formula & symmetry & case & functional & surface energy [J/m²] \\
\hline
LuPtP & P-6m2 & (10-11) surface & r2SCAN & 1.2 \\
La3Ga5ZrO14 & P321 & (02-21) surface & r2SCAN & 1.2 \\